Computed values

Formula; Method; B-P internuclear distance to the outgoing ligand in the undissociated reactant [Å]; Summed Wiberg-Mayer bond order to the departing ligand; Relaxed stretching force constant of the bond being broken [N/m]; Total Bader charge of the departing ligand in the reactant complex [e]; Electronic dissociation energy to unrelaxed fragments [kJ/mol]
the gas-phase reaction BH3(PMe3) → BH3 + PMe3; PBE0-D3(BJ); 1.893; 0.98; 219; 0.12; 262